Computed values

compound  case  method  remark  log₁₀ of the first-order rate constant for reaction from the adsorbed state, in s⁻¹, at 100 °C  log₁₀ of the first-order rate constant for reaction from the adsorbed state, in s⁻¹, at 200 °C  log₁₀ of the first-order rate constant for reaction from the adsorbed state, in s⁻¹, at 300 °C  log₁₀ of the first-order rate constant for reaction from the adsorbed state, in s⁻¹, at 400 °C
alpha-cristobalite SiO2 (101) surface, single silanol coverage 4.9 /nm²  reaction O-WCl4* + N2H4 → O-WCl3(NHNH2)* + HCl (co-reactant's ligand exchange; following O-H* + WCl5 → O-WCl4* + HCl; the grafted W is bonded to one O and one OH of the surface), slab model with a 1.63 nm² lateral cell  transition-state theory on HSE06-D3(BJ)//r2SCAN+rVV10 with a ωB97M-V cluster correction  r2SCAN+rVV10 missed its lab check on barriers; the products lie above the transition state; the saddle may be that of another motion  -2.9  0.5  2.7  4.2